{"compound": "hexagonal CrRh₅", "space_group": "P6̄2m", "system": "(101̄0) surface plane, d_slab = 16.0 Å", "method": "DFT (r2SCAN)", "electronic DOS in a window of about ±0.2 eV centered on the Fermi energy [states/eV per atom]": 1.329}